Simulation summary

| compound | space group | system | functional | remark | result |
|---|---|---|---|---|---|
| zinc-blende InP | F-43m, #216 | Se-P pair (Se(P)–P(In)), charge +1, atom: In with 3 P at 2.52 to 2.55 Å and 1 Se at 2.62 Å, 2.6 Å from the defect | r2SCAN | - | net Bader charge on In in the ground state 0.86 e; defect-induced change in the Bader charge on indium 0.04 e |
| mixed NH2/NH3-terminated AlN(0001), 3:1 NH2:NH3 over the top Al atoms | - | one impact of a neutral 50 eV Ar atom, incident along the normal, on a line that passes 0.88 Å from H 0.5 Å above the top and 0.77 Å from H 0.3 Å above the top, slab at 0 K, depths below the host's highest atom, negative above it | r2SCAN molecular dynamics | one trajectory, not a mean | lattice kinetic energy of the slab at time 27.8 fs 21.57 eV; lattice kinetic energy of the slab at time 38 fs 16.68 eV; lattice kinetic energy of the slab at time 64.9 fs 13.53 eV; lattice kinetic energy of the slab at time 136.7 fs 16.60 eV; lattice kinetic energy of the slab at time 182.7 fs 14.78 eV; lattice kinetic energy of the slab at time 210.2 fs 14.10 eV |
| reaction HfH(cyclo[CCHCHCHCH])Cp(NH)Cl* → HfH(cyclo[CCHCHCHCH])(NH)Cl* + (Cp)* on Hf/N-terminated HfN(100) | - | - | r2SCAN+rVV10//rev-vdW-DF2 | the same calculation in rev-vdW-DF2 missed its lab check | transition-state energy relative to the adsorbed reactant 1.61 eV |
| monoclinic HfO2 | P21/c, #14 | Li-Sr pair (Li(i)–Sr(Hf)), charge -1, atom: O with 1 Li at 1.92 Å, 3 Hf at 2.15 to 2.24 Å and 1 Sr at 2.51 Å, 1.9 Å from the defect | HSE06 ΔSCF on r2SCAN geometries | such values missed their lab check | O 1s core-level shift relative to the same site in the perfect crystal -0.51 eV; O 1s XPS chemical shift vs. the mean of all oxygen sites in the defect-free crystal -0.25 eV |
| amorphous multicomponent oxide with In, Ga and Zn cations in a mole ratio of 3:2:1 | - | Ga atom (bonded to 5 O; to 4 O without the defect; 3.76 Å from the defect) at interstitial H (charge -1; as H on metal; nearest metals Zn at 1.7 Å, In at 1.8 Å, In at 2.6 Å, In at 3.3 Å and Ga at 3.7 Å) | r2SCAN | not checked against measurements; a learned potential made the glass; usually not the lowest form at this charge; without the cell's charged background, about 0.2 eV higher per unit of positive charge; with the core hole its sign may differ | initial-state Ga 1s core-level shift (CLS) from the mean Ga binding energy in the defect-free film -0.15 eV; Ga 1s binding energy shift without final-state effects, relative to the same atom in the absence of the defect 0.03 eV |
| bare Ru(0001) surface | - | C atom (bonded to 3 H and C; one of 4 alike) of intact adsorbed SiH2(NEt2)2, coverage 0.63 per nm² | RPBE ΔSCF on r2SCAN+rVV10 geometries | its lab check passed, but had no case like this; at best metastable, as a reacted form is lower | binding energy of the C 1s photoemission line (zero at the Fermi level, calibrated using one measured line) 284.19 eV |
| periclase (MgO) | - | Zn replacing Mg, charge +1, spin 1/2, about D2h symmetry, nucleus: O with 6 Mg at 2.09 to 2.12 Å, 3.01 Å from the atom with the most spin, mean of 4 alike | PBEsol on HSE06 geometries | not a gapped ground state in this method | isotropic part of the ¹⁷O hyperfine tensor -0.52 MHz; ¹⁷O dipolar hyperfine coupling T (A∥ = a_iso + 2T) -2.16 MHz; ¹⁷O nuclear quadrupole coupling e²Qq/h -0.36 MHz; local spin population from Voronoi analysis 0.015 electrons |
| the second transition state in the aqueous oxidation of the Si-Si bond of SiH2-Si on an edge of a ten-atom cage cut from silicon and capped with H, as on a (100) face (a cluster model of silicon) by H2O2 with NH3 | - | 3 further explicit waters, etchant at 1 mol/L, its parts already together, multistep oxidation; at this point: Si-O forms, Si-Si breaks, O-O breaks and H transfer | ωB97M-V/SMD//B3LYP-D4 | - | WBI of the Si–Si bond to the leaving group 0.62; intrinsic atomic orbital partial charge on the central silicon atom 0.58 e; IAO charge q(Si) of the leaving atom -0.02 e |
| monoclinic ZrO2 | P21/c | Mg on Zr's site next to Si on Zr's site, charge -2, atom: Si with 4 O at 1.64 to 1.73 Å and 1 Mg at 2.87 Å, part of the defect | r2SCAN | - | net Bader charge on Si in the ground state 3.15 e |
| cubic CaF2 | Fm-3m, #225 | F-O pair (F(i)–O(F)), charge 0 | r2SCAN | the ground state's spin is unsure | Ca Bader charge (one atom, 3.4 Å from the defect center) 1.69 e; F Bader charge (one atom, 3.7 Å from the defect center) -0.84 e; 2-atom average of the Ca net atomic charge (Bader) at 4.5 Å from the defect center 1.69 e; F Bader charge (one atom, 5.7 Å from the defect center) -0.84 e |
| interstitial gallium near the interface between amorphous HfO2 and the underlying amorphous InGaZn4O7 | - | 0.1 Å into the amorphous HfO2 from interface 2, bonded to 5 O at charge +3, bonded to 5 O at charge +1 | HSE06 | one site in one model; one charge is only metastable; this method missed its lab check | thermodynamic charge-state transition energy (+3/+1) measured from the valence band top of amorphous HfO2 3.13 eV; E_CBM(a-HfO2) − ε(+3/+1) 2.42 eV |
| 4H-SiC | - | O-N pair (O(C)–N(C)), on the hexagonal site of C and the quasi-cubic site of C, net spin 0 μB at charge +1 and 1 μB at charge 0, in a metastable form at charge +1 | HSE06 | one charge is never the lowest (negative U); such values missed their lab check | energy released on relaxing charge state +1 from the equilibrium geometry of charge state 0 to its own 0.99 eV; SHR in charge state +1, from the geometry of charge state 0 22; effective harmonic phonon energy of the q = +1 potential energy curve in the +1/0 configuration coordinate diagram 43 meV; effective harmonic phonon energy of the q = 0 potential energy curve in the +1/0 configuration coordinate diagram 34 meV; free-to-bound emission linewidth at 0 K (hole capture in charge state 0) 0.36 eV |
| the fifth transition state in the aqueous oxidation of the Si-Si bond of SiF3-SiF3 (a cluster model of silicon) by H2O2 | - | 3 further explicit waters, etchant at 1 mol/L, multistep oxidation; at this point: H transfer | B3LYP-D4/C-PCM | - | Si–Si distance to the leaving group 2.365 Å; unsigned wavenumber of the imaginary mode 222 cm⁻¹ |
| amorphous indium-gallium oxide (1:1 In:Ga) | - | In atom (bonded to 5 O at 2.07 to 2.25 Å) (the higher in coupling of 2 such), defect-free, quenched sample 8 | HSE06 on r2SCAN geometries | such values missed their lab check, which had only other elements; a learned potential made the glass | nuclear quadrupole interaction constant C_Q(¹¹⁵In) 319 MHz |
| bare cubic TaN(100), distorted | - | surface N atom (bonded to 5 Ta, and to Ti of the adsorbate; 0.6 Å below the adsorbate-free surface's top heavy atom) beside intact adsorbed TiCl4, coverage 0.65 per nm² | PBEsol ΔSCF on r2SCAN+rVV10 geometries | its lab check passed, but had no case like this; the thin slab distorts; the surface is metastable, as it has a lower form; the slab is probably too thin, so it may be 0.4 eV off | binding energy of the N 1s photoemission line (zero at the Fermi level, calibrated using one measured line) 398.34 eV; ΔEB(N 1s) relative to the substrate line -0.30 eV |
| amorphous multicomponent oxide with In, Ga and Zn cations in a mole ratio of 1:3:2 | - | Ga atom (neighbours O at 1.81, 1.82 and 1.86 Å; H at 1.67 Å; nearest metal Zn at 2.85 Å; 1.67 Å from the defect) at an O vacancy holding one H (charge +1; as H on metal; the missing O was bonded to 2 Ga and 1 Zn; nearest metals Ga at 1.8 Å, Ga at 1.9 Å, Zn at 2.2 Å, Ga at 2.9 Å and Zn at 3.4 Å) | r2SCAN ΔSCF | not checked against measurements; a learned potential made the glass; without the cell's charged background, about 0.2 eV higher per unit of positive charge | XPS chemical shift ΔEb of the Ga 2p level relative to its mean in the defect-free film 0.59 eV |
| amorphous multicomponent oxide with In, Ga and Zn cations in a mole ratio of 2:1:2 | - | Zn atom (bonded to 4 O; 3.43 Å from the defect) at an O vacancy (charge 0; the missing O was bonded to 1 In, 1 Ga and 1 Zn; nearest metals Ga at 1.6 Å, In at 1.6 Å, Zn at 2.0 Å, In at 3.3 Å and Zn at 3.4 Å) | LAK on r2SCAN geometries | such values missed their lab check; a learned potential made the glass; the sign means little, as η is near 1 | ⁶⁷Zn quadrupolar coupling constant C_Q -19.4 MHz |
| clean C54-TiSi2(001) | - | surface Ti atom (bonded to 7 Si, and to O and C of the adsorbate; level with the adsorbate-free surface's top heavy atom; one of 2 alike) beside intact adsorbed dicobalt hexacarbonyl tert-butylacetylene, coverage 0.64 per nm² | r2SCAN on r2SCAN+rVV10 geometries | the thin slab distorts; the surface is metastable, as it has a lower form; partly dissociated, with a bond stretched by over 18% | net Bader charge of the titanium atom in the ground state 1.43 e; net Bader charge of the core-ionized titanium atom, core-hole charge included 1.02 e; spread of the Ti 2p3/2 initial-state shifts across like atoms (highest minus lowest) 0.11 eV |
| the reaction SiH2I2* → SiH2I* + I* on Si-terminated NbSi2(10-12) precovered with 7.8 CH3O per nm² | - | 1.53 nm² cell | optB88-vdW//rev-vdW-DF2 | the same calculation in rev-vdW-DF2 missed its lab check on clean surfaces' barriers; the saddle has no imaginary mode on a rigid slab; the surface itself rearranges; the layer rearranges into a higher form than its reference, and a lower one may exist; it binds differently on the clean surface | transition-state destabilisation relative to the clean surface, both energies referenced to the gas (positive = less stable) 3.86 eV |
| antipolar Pbca-ZrO2 with 6.25% of the host cations replaced by strontium and 6.25% by tungsten | - | stress-free, one quasi-random Zr28Sr2W2O64 cell | r2SCAN+rVV10 | not checked against measurements | calculated band gap (counting any defect levels) 2.8 eV |
| zinc-blende GaP | - | Ca replacing Ga | r2SCAN with HSE06 band edges | a further charge may be stable; this method missed its lab check | upper limit of the stable charge-state range 0.00 e; q_min (lowest stable charge state) -1 e |
| As replacing the dangling-bond Si (backed by two Si and one O) near Al2O3 on Si(001) | - | 0.6 Å into the Si from interface 2, the lower (001) face of Si against Al2O3 | HSE06 | one site in one model | net spin magnetic moment in charge state -1 1 μ_B; distance from the As atom to its nearest bonded neighbor, Si, in the -1 charge state 2.356 Å; q_IAO(As), charge state -1 -0.06 e; highest Hirshfeld atomic spin density, on As, q = -1 0.64 μ_B |
| GeS2 in the amorphous state | - | one Xe atom, at one cell's bottleneck, centred 1.48 Å from the nearest atom of the undisturbed glass, closest contact Xe to S 3.29 Å, at the transition state | r2SCAN+rVV10 | a learned potential made the glass; the barrier is only a lower bound for its path; the top is approximate, as no saddle converged | harmonic vibrational frequency of the guest's highest mode with the glass atoms frozen 90 cm⁻¹; 2nd largest harmonic wavenumber of the guest species with the host immobilized 70 cm⁻¹ |
| gas-phase ligand-exchange reaction NbI5 + Al(CH3)2Cl → NbClI4 + Al(CH3)2I | - | - | ωB97X-D3(BJ) | - | reacting Nb-I bond length in reactant 1 2.60 Å; Mayer bond index for the Nb-I bond that reacts in the first reactant 1.27; first reactant's Hirshfeld charge on niobium 0.46 e; second reactant's reacting Al–Cl bond length 2.11 Å; MBO of the reacting Al–Cl bond in reactant 2 1.14; Hirshfeld charge on Al in the second reactant 0.58 e |